clean Re(0001) single-crystal surface, ordered monolayer of the thiol C6H6S (R-SH → RS* + ½ H2, R = phenyl), 3.81 × 10¹⁴ molecules/cm², 2 per cell
functional: optB88-vdW on rev-vdW-DF2 geometries
remark: not checked against measurements; a ring has leant over, and binds through its carbons
grafting energy per molecule from the vapour onto the ungrafted surface (favourable when negative): -2.37 eV